{"compound": "fcc Be", "measured": "Be (3-layer polytype, P63/mmc): Debye temperature 1000 K (calorimetric, fitted where Cm = half of 3R)", "method": "PBE", "elastic Debye temperature [K]": 1327}
{"compound": "ordered InAs0.5Sb0.5", "space_group": "Pmn2_1", "method": "PBEsol", "elastic Debye temperature [K]": 212.0}
{"compound": "ordered Sc0.5In0.5N", "space_group": "P4/nmm", "method": "PBE", "elastic Debye temperature [K]": 602.0}
{"compound": "Co", "space_group": "Fm-3m", "measured": "Debye temperature 410 K (cubic)", "method": "LDA", "elastic Debye temperature [K]": 548.6}